Q: What does PET-OMat-S (machine-learned potential) give for Ti2WAl2 (No. 12)?
A: The average volume per atom is 16.1 Å^3/atom.

Q: What does r2SCAN give for Al2PSb (No. 122) (-2.4% [100] uniaxial strain)?
A: The average volume per atom is 24.3 Å^3/atom.